a-In–Ga–Zn–O with cation ratio In:Ga:Zn = 1:3:2, Zn atom (bonded to 4 O at 1.96 to 2.04 Å), defect-free, melt-quenched sample 7; r2SCAN (remark: such values missed their lab check; a learned potential made the glass); quadrupole coupling C_Q of ⁶⁷Zn: 31.0 MHz; field-gradient asymmetry η: 0.09
low-density a-InGaZnO4 model with ρ = 4.75 g·cm⁻³, Zn atom (bonded to 3 O; to 4 O without the defect; 3.36 Å from the defect) at interstitial H (charge -1; as a hydroxyl; nearest metals Ga at 2.4 Å, Zn at 2.6 Å, In at 2.8 Å, Zn at 3.3 Å and Zn at 3.4 Å); HSE06 on r2SCAN geometries (remark: such values missed their lab check; a learned potential made the glass; metals trap two of the electrons, and in HSE06 such forms are almost never as stable as charge +1; includes a lasting rearrangement of the glass); quadrupole coupling C_Q of ⁶⁷Zn: 48.7 MHz
a-In–Ga–Zn–O with cation ratio In:Ga:Zn = 3:1:2, Zn atom (bonded to 4 O; 3.66 Å from the defect) at an O vacancy holding one H (charge +1; as H on metal; the missing O was bonded to 1 In, 1 Ga and 2 Zn; nearest metals Ga at 1.7 Å, In at 2.2 Å, Zn at 2.9 Å, Zn at 3.0 Å and Zn at 3.0 Å); HSE06 on r2SCAN geometries (remark: such values missed their lab check; a learned potential made the glass; includes a lasting rearrangement of the glass); quadrupole coupling C_Q of ⁶⁷Zn: 17.8 MHz
amorphous ternary oxide containing indium and zinc in a mole ratio of 1 to 3, Zn atom (bonded to 4 O and 1 H; to 5 O without the defect; 1.73 Å from the defect) at an O vacancy holding two H (charge +2; as one H on metal and a hydroxyl; the missing O was bonded to 2 In and 2 Zn; nearest metals Zn at 1.8 Å, Zn at 2.3 Å, In at 2.5 Å, In at 2.6 Å and Zn at 2.8 Å); r2SCAN (remark: such values missed their lab check; a learned potential made the glass); quadrupole coupling C_Q of ⁶⁷Zn: 14.8 MHz; field-gradient asymmetry η: 0.44